Relaxed structures from a DFT study of an O vacancy in amorphous InGaZnO4 of low density (5.24 g/cm³)

They can include metastable forms and reference structures, such as a clean host or a free molecule. Learned potentials proposed many of the starting structures, and made any amorphous part.

A periodic cell (Ga24In24O95Zn24, charge +2), relaxed in r2SCAN:
167
Lattice="13.4749 0 0 0 13.4749 0 0 0 13.4749" pbc="T T T"
O 8.212 3.56 0.145
In 7.078 5.365 0.068
O 2.565 5.5 0.273
O 5.424 7.109 0.331
O 9.373 12.125 0.298
Zn 11.558 5.912 0.42
O 10.103 7.134 0.424
O 10.832 1.286 0.512
O 1.251 8.733 0.535
O 13.395 0.064 0.721
O 11.363 4.001 0.831
Zn 10.691 9 0.892
O 2.909 0.474 1.04
In 1.046 6.75 1.085
Zn 0.306 10.144 1.389
In 9.623 2.78 1.522
O 8.734 9.275 1.569
O 1.062 3.639 1.731
Ga 1.357 13.122 1.745
Zn 11.896 0.612 1.95
Zn 8.878 7.252 2.016
Zn 8.819 12.87 1.963
O 7.266 6.059 2.089
Zn 5.467 7.171 2.146
O 12.069 9.443 2.132
O 12.662 6.25 2.185
O 1.418 11.383 2.284
O 7.183 11.729 2.409
In 12.663 4.016 2.524
O 8.862 1.139 2.56
Ga 3.416 1.064 2.813
O 2.246 6.457 2.77
Ga 8.306 10.355 2.989
O 9.618 4.028 3.177
O 11.844 2.167 3.275
In 2.213 4.358 3.339
O 12.433 12.794 3.308
O 1.807 0.35 3.404
O 3.578 2.771 3.465
In 11.8 7.702 3.501
O 9.647 11.573 3.489
O 4.946 0.378 3.566
In 7.671 4.618 3.585
O 9.848 7.007 3.661
In 11.691 10.921 3.721
Ga 6.106 12.448 3.704
O 6.677 2.9 3.786
O 4.854 7.647 3.806
Zn 8.02 1.562 4.214
Ga 3.093 7.131 4.232
O 0.253 4.328 4.404
In 1.35 11.944 4.362
O 7.925 9.381 4.513
O 5.34 10.964 4.472
Zn 5.113 2.258 4.622
O 10.976 9.297 4.704
O 0.091 10.305 4.669
In 12.263 0.622 4.949
In 10.702 3.304 4.866
O 3.039 5.419 4.984
O 7.379 13.182 5.013
O 13.114 7.351 5.135
In 5.965 8.869 5.126
O 2.357 8.393 5.295
Zn 9.163 12.235 5.332
O 8.067 5.482 5.365
Ga 9.66 6.357 5.426
O 11.173 5.267 5.462
O 9.126 2.267 5.634
Ga 13.003 5.591 5.639
Ga 0.583 8.858 5.658
Ga 9.432 9.298 5.681
O 0.39 13.166 5.832
O 2.732 11.808 5.969
O 10.679 13.209 5.959
O 12.177 2.326 6.112
Ga 4.449 11.266 6.051
Zn 0.467 3.049 6.258
O 5.528 1.562 6.444
Ga 3.286 4.59 6.564
O 6.538 7.58 6.632
O 9.681 7.766 6.627
Ga 6.633 0.119 6.709
O 2.415 2.897 6.688
O 5.106 4.394 6.677
O 4.671 9.565 6.66
O 9.313 10.798 6.718
O 0.162 4.79 7.12
In 6.916 5.595 7.133
Zn 2.941 8.728 7.136
In 9.85 1.165 7.219
O 5.561 12.19 7.212
In 1.613 12.882 7.375
O 0.998 9.146 7.453
Ga 5.663 2.92 7.681
O 8.02 0.286 7.88
O 7.313 3.549 7.953
O 2.671 5.509 8.033
O 8.927 5.658 8.06
Zn 5.736 8.355 8.185
Zn 10.224 11.02 8.344
Ga 2.76 2.307 8.453
Zn 9.311 7.424 8.499
O 10.195 2.793 8.566
O 2.643 0.503 8.747
Ga 1.026 4.923 8.746
O 3.781 8.163 8.726
Ga 8.863 4.018 8.835
Ga 5.672 11.398 8.91
O 10.329 0.08 9.123
O 4.44 2.805 9.072
O 6.078 6.255 9.057
O 6.62 9.816 9.082
O 0.801 11.968 9.065
In 0.428 9.875 9.256
O 1.435 3.194 9.356
In 4.026 6.264 9.431
O 11.884 10.759 9.352
O 3.965 11.06 9.388
Zn 12.364 12.741 9.528
O 12.725 1.156 9.592
Ga 8.408 13.051 9.63
Ga 11.014 1.738 9.83
O 0.014 5.944 9.789
O 9.085 11.305 9.912
O 6.574 12.607 9.916
O 9.214 8.4 10.07
Zn 3.695 9.319 10.334
Ga 8.026 9.833 10.27
In 2.607 12.344 10.321
Zn 0.574 2.026 10.627
O 8.365 4.257 10.577
Zn 7.029 5.694 10.622
O 3.285 5.074 10.912
O 1.984 10.251 10.874
O 13.149 8.739 11.005
Zn 5.78 0.293 11.143
In 4.569 3.406 11.189
O 4.725 7.956 11.245
O 8.409 0.496 11.294
Ga 0.333 6.815 11.281
In 11.699 10.341 11.438
O 10.474 2.163 11.524
O 6.108 2.081 11.555
O 11.826 12.562 11.622
In 8.133 2.585 11.742
O 1.982 7.578 11.659
O 4.031 13.196 11.659
O 1.378 0.023 11.756
O 5.702 4.966 12.048
Zn 9.354 7.8 12.037
O 7.407 9.739 12.017
O 7.742 6.789 12.132
O 0.074 2.859 12.238
Ga 1.186 9.244 12.228
Zn 6.292 8.211 12.329
In 10.099 0.057 12.442
O 3.033 2.526 12.353
In 3.805 6.497 12.457
O 10.259 9.516 12.56
Ga 13.424 12.654 12.599
Ga 2.938 0.741 12.69
O 13.438 10.795 12.847
Zn 11.794 2.741 12.869
O 13.231 6.144 12.902
In 1.579 3.824 13.168
Zn 8.547 10.507 13.306

A periodic cell (Ga24In24O95Zn24, charge +2), relaxed in HSE06:
167
Lattice="13.4749 0 0 0 13.4749 0 0 0 13.4749" pbc="T T T"
O 8.226 3.554 0.143
In 7.078 5.348 0.068
O 2.515 5.491 0.227
O 5.389 7.078 0.319
O 9.332 12.147 0.277
Zn 11.542 5.919 0.434
O 10.092 7.149 0.429
O 10.846 1.287 0.523
O 1.293 8.722 0.524
O 13.407 0.02 0.758
O 11.369 4.005 0.846
Zn 10.68 9.012 0.885
O 2.92 0.452 1.059
In 1.035 6.746 1.064
Zn 0.331 10.112 1.391
In 9.628 2.776 1.521
O 8.73 9.288 1.575
O 1.077 3.611 1.754
Ga 1.381 13.086 1.764
Zn 11.924 0.629 1.973
Zn 8.867 7.258 2.01
Zn 8.784 12.873 1.953
O 7.258 6.045 2.08
Zn 5.454 7.158 2.134
O 12.073 9.441 2.13
O 12.673 6.247 2.189
O 1.411 11.358 2.324
O 7.173 11.724 2.424
O 8.845 1.146 2.539
In 12.679 4.017 2.519
O 2.255 6.44 2.743
Ga 3.418 1.052 2.824
Ga 8.307 10.359 2.998
O 9.603 4.005 3.18
O 11.856 2.188 3.277
In 2.222 4.359 3.345
O 1.825 0.318 3.417
O 12.411 12.798 3.353
O 3.567 2.763 3.459
In 11.793 7.706 3.482
O 9.647 11.573 3.489
O 4.956 0.381 3.562
In 7.679 4.622 3.587
O 9.857 6.997 3.645
In 11.691 10.916 3.711
Ga 6.106 12.449 3.717
O 6.677 2.921 3.791
O 4.835 7.676 3.784
Zn 8.024 1.577 4.201
Ga 3.082 7.135 4.208
O 0.264 4.353 4.384
In 1.34 11.94 4.392
O 7.915 9.384 4.517
O 5.34 10.97 4.485
Zn 5.118 2.256 4.611
O 10.956 9.297 4.667
O 0.072 10.32 4.705
In 10.714 3.29 4.854
In 12.265 0.609 4.992
O 3.064 5.424 4.965
O 7.374 13.187 5.023
O 13.083 7.366 5.122
In 5.955 8.865 5.114
O 2.324 8.361 5.293
Zn 9.175 12.237 5.332
O 11.166 5.253 5.444
O 8.06 5.503 5.353
Ga 9.664 6.354 5.408
O 9.143 2.268 5.622
Ga 12.988 5.604 5.608
Ga 0.564 8.857 5.665
Ga 9.435 9.295 5.673
O 0.406 13.174 5.856
O 2.734 11.81 5.982
O 10.667 13.237 5.986
O 12.208 2.342 6.082
Ga 4.447 11.26 6.059
Zn 0.485 3.085 6.245
O 5.53 1.571 6.45
Ga 3.297 4.62 6.559
O 6.519 7.576 6.614
O 9.691 7.76 6.609
O 4.652 9.55 6.635
Ga 6.62 0.119 6.712
O 2.432 2.93 6.689
O 5.109 4.418 6.696
O 9.349 10.793 6.705
O 0.172 4.835 7.087
In 6.926 5.607 7.131
Zn 2.926 8.698 7.131
In 9.804 1.171 7.223
O 5.553 12.187 7.221
In 1.635 12.887 7.386
O 0.981 9.134 7.461
Ga 5.661 2.935 7.679
O 8.001 0.286 7.888
O 7.312 3.558 7.936
O 2.683 5.559 8.016
O 8.928 5.654 8.061
Zn 5.732 8.373 8.161
Zn 10.237 11.055 8.344
Ga 2.768 2.323 8.447
Zn 9.354 7.412 8.49
O 10.175 2.778 8.564
Ga 1.032 4.989 8.703
O 3.793 8.157 8.719
O 2.626 0.526 8.753
Ga 8.855 4.016 8.825
Ga 5.675 11.408 8.925
O 10.317 0.073 9.119
O 4.445 2.81 9.074
O 6.095 6.247 9.057
O 6.616 9.823 9.077
O 0.818 11.974 9.065
O 1.44 3.256 9.3
In 0.426 9.891 9.251
In 4.058 6.266 9.422
O 11.898 10.781 9.37
O 3.972 11.072 9.408
O 12.698 1.185 9.618
Zn 12.4 12.76 9.567
Ga 8.408 13.047 9.64
Ga 10.972 1.721 9.834
O 13.471 5.925 9.794
O 9.07 11.297 9.892
O 6.583 12.608 9.926
O 9.21 8.387 10.064
Zn 3.69 9.312 10.324
Ga 8.027 9.821 10.258
In 2.61 12.335 10.339
Zn 0.467 2.233 10.557
O 8.366 4.229 10.568
Zn 7.034 5.674 10.632
O 3.344 5.068 10.896
O 1.978 10.238 10.863
O 13.147 8.751 10.977
Zn 5.795 0.272 11.179
In 4.588 3.388 11.199
O 4.706 7.94 11.245
O 8.439 0.506 11.295
Ga 0.302 6.824 11.271
In 11.71 10.335 11.441
O 10.479 2.163 11.532
O 6.121 2.068 11.559
O 1.96 7.562 11.641
O 11.836 12.556 11.652
O 4.049 13.172 11.668
In 8.131 2.582 11.75
O 1.424 13.38 11.833
Zn 9.344 7.803 12.034
O 7.409 9.714 12.004
O 5.73 4.923 12.057
O 7.737 6.775 12.148
Ga 1.187 9.229 12.216
O 0.089 2.886 12.26
Zn 6.276 8.19 12.327
O 3.071 2.486 12.379
In 3.777 6.491 12.443
In 10.113 0.065 12.457
O 10.262 9.53 12.55
Ga 13.431 12.616 12.636
Ga 2.953 0.694 12.706
Zn 11.793 2.751 12.876
O 13.175 6.242 12.902
O 13.422 10.757 12.855
In 1.634 3.741 13.225
Zn 8.536 10.508 13.296

A periodic cell (Ga24In24O95Zn24, charge +2), relaxed in r2SCAN:
167
Lattice="13.4749 0 0 0 13.4749 0 0 0 13.4749" pbc="T T T"
O 8.301 3.581 0.137
In 7.214 5.401 0.081
Zn 11.745 6.011 0.211
O 2.647 5.555 0.268
O 9.422 12.194 0.251
O 5.589 7.155 0.438
O 10.884 1.327 0.462
O 10.144 6.901 0.643
O 1.258 8.801 0.554
O 11.428 4.123 0.692
O 13.302 0.078 0.837
Zn 10.415 8.79 0.934
O 2.824 0.523 1.125
In 1.188 6.829 1.084
O 8.659 9.46 1.425
Zn 0.25 10.161 1.412
In 9.758 2.844 1.512
O 1.14 3.727 1.625
Ga 1.281 13.16 1.835
Zn 8.853 12.904 1.935
O 11.962 9.473 2.01
Zn 11.83 0.697 2.065
O 12.792 6.349 2.096
O 7.311 5.834 2.163
Zn 9.386 6.114 2.211
Zn 5.757 7.118 2.272
O 1.366 11.411 2.294
In 12.751 4.151 2.377
O 7.204 11.813 2.385
O 9.008 1.172 2.56
O 2.39 6.506 2.763
Ga 3.364 1.026 2.891
Ga 8.298 10.38 2.924
O 11.675 2.452 2.978
O 9.514 4.236 3.083
In 2.275 4.392 3.27
In 11.877 7.786 3.429
O 1.753 0.323 3.524
O 3.546 2.735 3.516
O 9.642 11.597 3.492
O 12.364 12.905 3.483
In 11.695 10.954 3.577
O 4.856 0.274 3.661
In 7.522 4.438 3.745
Ga 6.098 12.41 3.698
O 6.612 2.694 3.846
O 9.999 7.015 3.768
O 5.048 7.541 3.938
Zn 8.057 1.447 4.177
O 0.299 4.361 4.317
Ga 3.237 7.114 4.253
O 8.032 9.332 4.433
O 0.162 10.184 4.448
O 5.49 10.828 4.428
In 1.402 11.862 4.416
Zn 5.014 2.176 4.715
In 10.814 3.211 4.736
O 11.111 9.372 4.691
O 3.14 5.38 4.941
O 7.376 13.171 5.009
O 13.111 7.311 5.087
In 6.195 8.763 5.216
O 7.971 5.62 5.327
O 2.4 8.311 5.325
In 12.356 0.285 5.399
Zn 9.155 12.172 5.353
O 9.159 2.332 5.527
O 11.173 5.122 5.498
Ga 9.703 6.273 5.465
Ga 0.613 8.806 5.54
Ga 12.989 5.558 5.579
Ga 9.543 9.254 5.584
O 12.361 2.243 5.897
O 2.86 11.687 5.896
Ga 4.541 11.087 5.961
Zn 0.584 3.063 6.119
O 0.461 12.739 6.144
O 10.548 13.21 6.174
O 5.408 1.51 6.52
Ga 3.345 4.583 6.538
O 5.164 4.351 6.641
O 9.811 7.75 6.558
O 4.711 9.377 6.606
Ga 6.558 0.093 6.664
O 2.475 2.909 6.668
O 9.257 10.704 6.68
O 6.897 7.747 6.959
O 0.192 4.771 7.051
O 5.641 12.054 7.096
In 9.65 1.277 7.241
In 6.888 5.572 7.153
Zn 2.902 8.687 7.177
O 0.955 9.215 7.332
In 1.926 12.512 7.596
Ga 5.666 2.89 7.727
O 7.866 0.399 7.883
O 7.35 3.474 7.916
O 2.723 5.573 7.956
O 8.87 5.704 8.012
Zn 8.801 7.613 8.189
Zn 5.643 8.46 8.25
Zn 10.032 10.983 8.367
Ga 2.693 2.327 8.455
O 10.211 2.884 8.524
Ga 1.046 5.013 8.657
Ga 8.854 4.088 8.827
O 3.695 8.247 8.842
O 2.3 0.612 8.902
O 3.511 11.535 8.859
Ga 5.334 11.615 8.882
O 5.99 6.141 9.037
In 0.094 9.811 9.037
O 4.396 2.814 9.076
O 10.159 0.171 9.16
O 1.413 3.321 9.338
O 0.722 11.803 9.278
O 6.07 9.986 9.351
O 11.684 10.747 9.394
In 3.974 6.29 9.461
O 12.654 1.136 9.576
O 0.271 6.307 9.613
Zn 12.354 12.721 9.564
Ga 8.244 13.165 9.623
Ga 10.961 1.762 9.79
O 8.775 8.561 9.799
O 8.805 11.401 9.804
O 6.346 12.77 9.852
Ga 7.687 10.014 10.212
Zn 0.566 2.022 10.518
In 2.528 12.379 10.52
O 8.319 4.298 10.553
Zn 6.978 5.746 10.632
Zn 3.63 9.086 10.623
O 3.268 5.106 10.966
O 13.365 8.926 10.966
Zn 5.726 0.39 11.233
In 4.555 3.443 11.198
Ga 0.571 6.985 11.213
O 4.925 7.796 11.246
O 8.292 0.525 11.328
O 2.59 10.469 11.419
O 10.428 2.2 11.486
O 6.101 2.171 11.596
In 11.782 10.372 11.56
O 11.81 12.58 11.645
In 8.133 2.639 11.744
O 2.187 7.77 11.659
Zn 9.17 8.035 11.674
O 3.988 13.298 11.758
O 1.317 0.134 11.858
O 7.419 9.784 12.026
O 0.073 2.942 12.111
O 5.728 4.985 12.13
O 7.814 6.806 12.089
Ga 1.362 9.446 12.302
In 10.071 0.14 12.395
O 3.035 2.608 12.403
In 4.026 6.43 12.546
Zn 6.378 8.247 12.463
O 10.314 9.349 12.481
Ga 13.369 12.755 12.677
Ga 2.886 0.843 12.784
Zn 11.815 2.768 12.805
O 13.445 6.183 12.773
O 0.015 10.884 12.864
In 1.553 3.983 13.019
Zn 8.56 10.592 13.29

A periodic cell (Ga24In24O95Zn24, charge +2), relaxed in HSE06:
167
Lattice="13.4749 0 0 0 13.4749 0 0 0 13.4749" pbc="T T T"
O 8.307 3.57 0.131
In 7.191 5.367 0.089
O 2.578 5.543 0.195
Zn 11.698 6.026 0.204
O 9.37 12.216 0.228
O 5.546 7.124 0.407
O 10.907 1.328 0.471
O 10.119 6.95 0.641
O 1.302 8.793 0.563
O 11.43 4.132 0.676
O 13.31 0.022 0.882
Zn 10.427 8.84 0.948
In 1.151 6.82 1.045
O 2.828 0.493 1.153
O 8.665 9.492 1.44
Zn 0.277 10.134 1.427
In 9.767 2.842 1.504
O 1.13 3.693 1.647
Zn 8.816 12.913 1.92
Ga 1.298 13.119 1.867
O 11.979 9.483 2.05
Zn 11.858 0.711 2.095
O 12.774 6.353 2.099
O 7.28 5.831 2.151
Zn 9.361 6.137 2.196
Zn 5.718 7.113 2.235
In 12.743 4.173 2.36
O 1.353 11.385 2.365
O 7.189 11.817 2.398
O 8.988 1.186 2.529
O 2.361 6.472 2.72
Ga 3.353 1.025 2.906
Ga 8.295 10.396 2.942
O 11.667 2.488 2.965
O 9.507 4.247 3.05
In 2.259 4.385 3.279
In 11.849 7.792 3.43
O 1.754 0.311 3.542
O 3.53 2.739 3.505
O 9.637 11.613 3.494
O 12.338 12.91 3.545
O 4.863 0.296 3.648
In 11.682 10.958 3.612
In 7.538 4.45 3.728
Ga 6.088 12.425 3.702
O 6.618 2.725 3.836
O 9.986 7.014 3.761
O 4.98 7.594 3.868
Zn 8.052 1.463 4.154
Ga 3.191 7.12 4.204
O 0.289 4.381 4.293
O 5.451 10.862 4.429
O 7.988 9.364 4.452
O 0.114 10.235 4.549
In 1.372 11.886 4.473
Zn 5.023 2.187 4.689
In 10.829 3.212 4.733
O 11.049 9.367 4.672
O 3.136 5.395 4.917
O 7.366 13.19 5.012
O 13.08 7.33 5.075
In 6.114 8.786 5.162
O 8.006 5.565 5.336
O 2.359 8.295 5.303
Ga 9.703 6.274 5.45
Zn 9.151 12.186 5.351
In 12.345 0.277 5.46
O 9.194 2.303 5.499
O 11.172 5.125 5.477
Ga 12.982 5.572 5.548
Ga 0.588 8.809 5.557
Ga 9.501 9.265 5.606
O 12.381 2.247 5.863
O 2.858 11.763 5.917
Ga 4.523 11.129 5.971
Zn 0.589 3.087 6.12
O 0.467 12.78 6.204
O 10.541 13.208 6.222
O 5.415 1.541 6.507
Ga 3.35 4.621 6.525
O 9.781 7.744 6.558
O 4.657 9.419 6.58
Ga 6.545 0.115 6.665
O 2.486 2.947 6.664
O 5.163 4.399 6.656
O 9.281 10.729 6.681
O 6.745 7.697 6.83
O 0.202 4.81 7.018
In 6.914 5.608 7.146
O 5.636 12.078 7.103
In 9.605 1.278 7.235
Zn 2.892 8.648 7.163
O 0.939 9.155 7.356
In 1.966 12.574 7.626
Ga 5.669 2.926 7.706
O 7.842 0.406 7.897
O 7.36 3.486 7.878
O 2.732 5.618 7.941
O 8.906 5.68 8.024
Zn 5.643 8.494 8.182
Zn 9.078 7.53 8.318
Zn 10.083 11.151 8.34
Ga 2.712 2.359 8.445
O 10.196 2.852 8.517
Ga 1.05 5.073 8.62
Ga 8.846 4.06 8.82
O 3.724 8.219 8.819
O 2.31 0.658 8.918
O 3.554 11.579 8.885
Ga 5.377 11.603 8.888
O 6.048 6.104 9.047
In 0.104 9.843 9.024
O 10.132 0.148 9.14
O 4.414 2.829 9.066
O 1.42 3.377 9.285
O 6.154 9.976 9.293
O 0.782 11.806 9.282
In 4.045 6.266 9.429
O 11.725 10.8 9.389
O 12.638 1.151 9.573
O 0.204 6.283 9.614
Zn 12.465 12.733 9.613
Ga 8.241 13.152 9.639
Ga 10.927 1.723 9.781
O 8.822 11.39 9.792
O 8.865 8.516 9.863
O 6.369 12.748 9.881
Ga 7.752 9.97 10.19
Zn 0.493 2.168 10.437
O 8.326 4.247 10.548
Zn 3.58 9.013 10.612
In 2.568 12.341 10.559
Zn 7.003 5.707 10.653
O 3.335 5.076 10.919
O 13.354 8.954 10.929
In 4.576 3.406 11.195
Ga 0.517 7.002 11.191
O 4.898 7.746 11.234
Zn 5.754 0.344 11.284
O 8.326 0.523 11.337
O 2.591 10.43 11.418
O 10.446 2.175 11.483
In 11.783 10.37 11.542
O 6.114 2.141 11.594
O 2.144 7.756 11.629
O 11.836 12.573 11.67
In 8.132 2.616 11.757
Zn 9.179 8.014 11.768
O 4.025 13.24 11.803
O 1.369 0.023 11.934
O 7.439 9.734 12.002
O 0.096 2.937 12.119
O 5.731 4.937 12.148
O 7.809 6.77 12.12
Ga 1.354 9.427 12.305
In 10.097 0.14 12.414
O 3.082 2.549 12.428
Zn 6.355 8.213 12.43
In 4.017 6.375 12.521
O 10.33 9.381 12.498
Ga 13.387 12.708 12.721
Ga 2.913 0.78 12.81
Zn 11.819 2.774 12.797
O 13.361 6.306 12.767
O -0.001 10.839 12.881
In 1.603 3.865 13.081
Zn 8.532 10.593 13.289

A periodic cell (Ga24In24O95Zn24, charge +2), relaxed in r2SCAN:
167
Lattice="13.4749 0 0 0 13.4749 0 0 0 13.4749" pbc="T T T"
O 8.276 3.614 0.168
O 2.9 5.483 0.307
In 6.972 5.454 0.31
O 9.44 12.247 0.257
O 10.871 1.361 0.499
O 5.547 7.263 0.46
O 1.368 8.884 0.518
Zn 12.204 5.87 0.565
O 13.336 0.104 0.791
O 11.677 4.045 1.015
Zn 10.495 8.845 0.956
O 2.871 0.484 1.066
In 1.545 6.931 1.063
Zn 0.337 10.253 1.347
O 8.728 9.444 1.368
In 9.631 2.771 1.532
O 10.885 7.001 1.522
O 1.539 3.687 1.696
Ga 1.311 13.158 1.793
O 12.13 9.515 1.929
Zn 11.803 0.578 2.032
Zn 8.903 12.826 2.021
O 7.831 6.028 2.092
Zn 9.679 5.767 2.22
O 13.391 6.232 2.23
O 5.349 5.007 2.302
Zn 5.098 7 2.27
O 1.459 11.414 2.305
O 7.25 11.723 2.376
O 3.013 6.842 2.542
In 13.189 3.811 2.58
In 3.324 4.499 2.601
O 9.201 1.072 2.673
Ga 3.407 0.967 2.86
Ga 8.304 10.259 2.916
O 9.612 4.097 3.142
In 12.172 7.692 3.158
O 12.092 2.062 3.307
O 12.423 12.693 3.354
O 1.761 0.346 3.466
O 3.726 2.638 3.469
In 7.102 4.688 3.529
O 9.648 11.471 3.503
O 4.914 0.192 3.606
In 11.648 10.789 3.603
Ga 6.181 12.369 3.703
O 6.828 2.733 3.869
O 5.034 7.443 4.179
O 10.801 8.937 4.18
Zn 8.261 1.564 4.279
Ga 3.202 7.084 4.353
O 7.98 9.234 4.422
In 1.293 11.885 4.382
O 5.493 10.825 4.453
Zn 5.226 2.054 4.566
O 13.128 4.221 4.606
O 0.013 10.173 4.571
In 10.931 3.303 4.713
O 2.864 5.285 4.673
O 7.461 13.17 4.966
In 12.365 0.47 5.051
O 13.021 7.329 5.09
In 6.124 8.8 5.242
O 7.726 5.643 5.296
Zn 9.205 12.156 5.347
O 10.88 5.33 5.421
O 2.311 8.275 5.368
Ga 9.536 9.11 5.487
O 9.304 2.433 5.623
Ga 0.546 8.784 5.614
Ga 12.696 5.653 5.716
Ga 4.498 11.183 5.946
O 2.778 11.682 5.862
O 0.421 12.931 6.007
O 10.67 13.172 5.969
Ga 9.352 5.965 6.112
O 12.085 2.149 6.248
Zn 0.267 3.092 6.33
Ga 3.096 4.516 6.295
O 5.453 1.469 6.452
Ga 6.698 0.129 6.64
O 4.917 4.33 6.552
O 9.687 7.712 6.602
O 4.648 9.48 6.65
O 9.494 10.597 6.564
O 2.196 2.919 6.675
O 5.7 12.104 7.029
In 6.591 5.567 7.103
O 6.777 7.768 7.055
In 10.024 1.262 7.165
O 13.312 4.848 7.21
Zn 2.86 8.788 7.19
O 0.911 9.215 7.382
In 1.818 12.636 7.499
Ga 5.496 2.874 7.626
O 8.099 0.408 7.758
O 7.147 3.551 7.847
O 2.562 5.567 7.758
O 8.774 5.663 7.888
Zn 8.521 7.688 8.162
Zn 5.533 8.588 8.289
Zn 10.042 10.795 8.358
Ga 2.555 2.407 8.455
O 10.112 2.894 8.584
Ga 0.941 5.079 8.646
O 3.488 11.682 8.736
Ga 8.677 4.012 8.754
O 3.642 8.215 8.844
Ga 5.309 11.756 8.81
O 2.203 0.679 8.868
O 4.287 2.844 9.029
O 5.907 6.022 9.07
In 0.116 9.857 9.101
O 10.318 0.183 9.162
O 0.64 11.887 9.208
In 3.861 6.198 9.255
O 1.335 3.423 9.391
O 5.96 10.115 9.399
O 11.657 10.659 9.461
Zn 12.248 12.796 9.55
Ga 8.334 13.229 9.514
O 0.354 6.44 9.638
O 12.648 1.233 9.702
O 8.774 11.424 9.68
O 6.389 12.916 9.707
O 8.649 8.62 9.764
Ga 10.953 1.861 9.857
Ga 7.608 10.114 10.203
In 2.497 12.464 10.414
O 8.257 4.355 10.481
Zn 0.566 2.097 10.618
Zn 3.754 9.123 10.62
Zn 6.938 5.817 10.726
O 3.276 5.167 10.914
O 13.453 8.928 11.028
Zn 5.728 0.465 11.12
O 8.362 0.6 11.223
In 4.558 3.492 11.154
O 5.089 7.914 11.229
O 2.589 10.505 11.249
Ga 0.691 7.018 11.263
O 6.119 2.23 11.532
O 10.436 2.3 11.566
Zn 9.077 8.104 11.615
In 11.814 10.354 11.608
In 8.14 2.734 11.744
O 2.313 7.793 11.726
O 11.789 12.579 11.66
O 3.999 13.344 11.653
O 1.329 0.192 11.81
O 7.483 9.846 12.026
O 0.082 3.001 12.224
O 5.721 5.006 12.158
O 7.836 6.816 12.21
O 3.039 2.632 12.341
Ga 1.448 9.513 12.267
In 10.069 0.192 12.386
In 4.108 6.511 12.435
O 10.399 9.203 12.489
Zn 6.441 8.322 12.582
Ga 13.385 12.805 12.622
Ga 2.92 0.861 12.738
O 0.229 6.12 12.832
O 0.085 10.942 12.821
Zn 11.839 2.796 12.936
In 1.611 4.037 13.044
Zn 8.569 10.656 13.321
